DFT results

| crystal | symmetry | system | functional | remark | nearest-neighbor P-Cu distance (charge state +1) [Å] | phosphorus displacement from the lattice site in the +1 charge state [Å] | nearest-neighbor P-Cu distance (charge state 0) [Å] | phosphorus displacement from the lattice site in the 0 charge state [Å] | nearest-neighbor P-Cu distance (charge state -1) [Å] | phosphorus displacement from the lattice site in the -1 charge state [Å] |
|---|---|---|---|---|---|---|---|---|---|---|
| copper(I) oxide (Cu2O) | Pn-3m | O-site P | DD-RSH-CAM | this charge state isn't settled | 2.11 | 0.21 | 2.13 | 0.42 | 2.14 | 0.27 |